ordered Mg0.75Hg0.25Se (space group No. 215), As-for-Se substitution, 1 of 16 replaced
functional: DFT-HSE06
remark: doubtful: it includes the strain energy of another functional's geometry
substitution energy E_sub: 3.12 eV